Simulation summary

At the r2SCAN+rVV10 level, an unsupported (110) nanosheet comprising 8 cationic layers of orthorhombic Pca21-HfO₂ (top and bottom surfaces each with 4 adsorbed H₂O per 36 Å² cell, polar direction c) (remark: not checked against measurements) shows a fraction of the bulk polar displacement present at the slab centre, along the bulk polar direction of 96 %, a magnitude of the in-plane cation–anion polar displacement at the film center of 0.275 Å and an absolute out-of-plane polar displacement of the cations with respect to the anions at mid-film of 0.000 Å.
According to r2SCAN+rVV10, a free-standing (010) film of 8 cation layers cut from polar orthorhombic (Pca21) Hf0.5Zr0.5O2 (polar axis c, Hf and Zr in alternate planes, with 2 × (O replaced by 2 F) on each face per 27 Å² cell) (remark: not checked against measurements) has a fraction of the bulk polar displacement present at the slab centre, along the bulk polar direction of 80 %, a magnitude of the in-plane cation–anion polar displacement at the film center of 0.232 Å and an absolute out-of-plane polar displacement of the cations with respect to the anions at mid-film of 0.000 Å.
At the r2SCAN+rVV10 level, an unsupported (100) nanosheet comprising 6 cationic layers of orthorhombic Pca21-ZrO₂ (top and bottom surfaces each with 2 adsorbed HCl per 26 Å² cell, polar direction c) (remark: not checked against measurements) shows a fraction of the bulk polar displacement present at the slab centre, along the bulk polar direction of 94 %, a magnitude of the in-plane cation–anion polar displacement at the film center of 0.271 Å and an absolute out-of-plane polar displacement of the cations with respect to the anions at mid-film of 0.000 Å.